Simulation summary

We ran transition-state theory on rev-vdW-DF2//r²SCAN+rVV10 on the reaction Ru(cymene)(chd·H)* + H2 → RuH(cymene)(chd·H)* + H* (with that H on an atom that held the fragment) on methylated amorphous SiO2 (a model of SiOCH), with 2.8 Si-CH3 and 1.4 OH per nm², carrying the product of O-H* + Ru(cymene)(chd) → O-Ru(cymene)(chd·H)* (A = 1.45 nm², P = 10 Pa) (remark: not checked against measurements; a by-product's leaving isn't counted; a lower path may exist; a product has no bond to the surface, and might desorb; one patch of a glass that a learned potential made; other bonds change too; the product can fall back, so it assumes a further step that takes 1 s; the slab may have a lower form; with estimated vibrations) and found that its lg(r_net / s⁻¹) per site, competing pathways excluded, T = 150 °C is -8.6, its lg(r_net / s⁻¹) per site, competing pathways excluded, T = 250 °C is -6.3, its lg(r_net / s⁻¹) per site, competing pathways excluded, T = 350 °C is -6.2 and its lg(r_net / s⁻¹) per site, competing pathways excluded, T = 450 °C is -6.8.
We ran transition-state theory on r²SCAN+rVV10 on the reaction [C2H3O2]* + Hf(NMe2)4 → NMe2* + [C2H3O2]Hf(NMe2)3* (Hf(NMe2)4 = tetrakis(dimethylamido)hafnium) at a full inhibitor layer of acetic acid (bound by AcOH → C2H3O2* + ½ H2; 7.4 per nm²) on clean W(110) surface (A = 1.48 nm², P = 10 Pa) (remark: not checked against measurements; from a constrained structure, not a true saddle; the final products' energy is unknown; with estimated vibrations) and found that its lg(r_net / s⁻¹) per site, competing pathways excluded, T = 150 °C is -90.4, its lg(r_net / s⁻¹) per site, competing pathways excluded, T = 250 °C is -74.4 and its lg(r_net / s⁻¹) per site, competing pathways excluded, T = 350 °C is -63.5.
We ran transition-state theory on HSE06-D3(BJ)//r²SCAN+rVV10 on the reaction O-[C4H12NSi]* + MoO2Cl2 → O-MoOCl2(O[C4H12NSi])* at a full inhibitor layer of bis(dimethylamino)dimethylsilane (bound by SiMe2(NMe2)2 + H* → SiC4H12N* + C2H7N; 2.0 per nm²), less one molecule per cell, on β-Si3N4(0001) with 6.0 OH/nm² and 6.0 NH/nm² (A = 1.50 nm², P = 10 Pa) (remark: not checked against measurements; the product can fall back, so it assumes a further step that takes 1 s; the slab has a lower form; with estimated vibrations) and found that its lg(r_net / s⁻¹) per site, competing pathways excluded, T = 250 °C is -15.1, its lg(r_net / s⁻¹) per site, competing pathways excluded, T = 400 °C is -11.8 and its lg(r_net / s⁻¹) per site, competing pathways excluded, T = 550 °C is -10.2.
When the reaction [C2H5O]* + Ru(tmm)(CO)3 → [C2H5O]Ru(tmm)(CO)2* + CO (Ru(tmm)(CO)3 = tricarbonyl(trimethylenemethane)ruthenium) at a full inhibitor layer of ethanol (bound by EtOH + OH* → C2H5O* + H2O; 5.9 per nm²), less one molecule per cell, on a-HfO2 (6.7 OH/nm²) (A = 1.19 nm², P = 10 Pa) is calculated with transition-state theory on HSE06-D3(BJ)//r²SCAN+rVV10 (remark: not checked against measurements; a higher saddle may lie on the way; from a constrained structure, not a true saddle; one patch of a glass that a learned potential made; the constraint may raise the top; with estimated vibrations), the lg(r_net / s⁻¹) per site, competing pathways excluded, T = 150 °C is -34.3, the lg(r_net / s⁻¹) per site, competing pathways excluded, T = 250 °C is -27.8 and the lg(r_net / s⁻¹) per site, competing pathways excluded, T = 350 °C is -23.4.
We ran transition-state theory on optB88-vdW//r²SCAN+rVV10 on the reaction MoOCl3* + H2 → MoHCl3(OH)* on amorphous Al2O3 with 7.2 OH per square nanometre, following O-H* + MoOCl4 → O-MoOCl3* + HCl (A = 1.11 nm², P = 10 Pa) (remark: not checked against measurements; one patch of a glass that a learned potential made; the product can fall back, so it assumes a further step that takes 1 s; the slab has a lower form; with estimated vibrations) and found that its lg(r_net / s⁻¹) per site, competing pathways excluded, T = 150 °C is -19.7, its lg(r_net / s⁻¹) per site, competing pathways excluded, T = 250 °C is -16.7, its lg(r_net / s⁻¹) per site, competing pathways excluded, T = 350 °C is -15.9 and its lg(r_net / s⁻¹) per site, competing pathways excluded, T = 450 °C is -15.3.
We ran transition-state theory on rev-vdW-DF2//r²SCAN+rVV10 on the reaction C6H13S* → C6H13* + S* at a full inhibitor layer of hexanethiol (bound by HexSH → C6H13S* + ½ H2; 6.1 per nm²) on clean Cu(111) surface (cell footprint 1.48 nm²) (remark: r2SCAN+rVV10 missed its lab check on layers' densities and losses; the product can fall back, so it assumes a further step that takes 1 s; the products may lie far above their lowest places) and found that its lg(r_net / s⁻¹) per site, competing pathways excluded, T = 150 °C is -15.6, its lg(r_net / s⁻¹) per site, competing pathways excluded, T = 250 °C is -12.7, its lg(r_net / s⁻¹) per site, competing pathways excluded, T = 350 °C is -10.6 and its lg(r_net / s⁻¹) per site, competing pathways excluded, T = 450 °C is -9.2.
We ran transition-state theory on r²SCAN+rVV10 on the reaction Hf(OtBu)4 → C16H35HfO4* + H* (by C-H scission; Hf(OtBu)4 = tetrakis(tert-butoxo)hafnium) at a full inhibitor layer of (dimethylamino)trimethylsilane (bound by SiMe3(NMe2) → SiC5H14N* + ½ H2; 1.9 per nm²), less one molecule per cell, on clean Ru(0001) surface (A = 1.57 nm², P = 10 Pa) (remark: not checked against measurements; an unconfirmed saddle; assumes that the H is carried off; the inhibitors move aside, over an unknown barrier; with estimated vibrations) and found that its lg(r_net / s⁻¹) per site, competing pathways excluded, T = 150 °C is 3.7, its lg(r_net / s⁻¹) per site, competing pathways excluded, T = 250 °C is 2.1 and its lg(r_net / s⁻¹) per site, competing pathways excluded, T = 350 °C is 0.9.